First-principles data

HSE06 on r2SCAN geometries predicts that an O atom (bonded to 1 In, 1 Ga and 2 Zn; 2.91 Å from the defect) at an O vacancy holding one H (charge -1; as H on metal; the missing O was bonded to 1 In and 3 Zn; nearest metals In at 1.4 Å, Zn at 2.2 Å, Zn at 2.4 Å, Zn at 3.0 Å and In at 3.2 Å) in non-crystalline InGaZnO₄ (remark: such values missed their lab check; a learned potential made the glass; metals trap two of the electrons, and in HSE06 such forms are almost never as stable as charge +1; includes a lasting rearrangement of the glass) has a ¹⁷O quadrupole coupling constant (C_Q) of 3.31 MHz.